DFT results

A-type La2O3, complex formed by a N substitutional on O and a Zr substitutional on La, in its lowest form at each charge | hybrid DFT (HSE06) (remark: its two charges lie on unlike sites or axes; it may have changed its form; not checked against measurements) | (0/-2) charge transition level above the VBM at +2% biaxial strain in the (001) plane 4.706 eV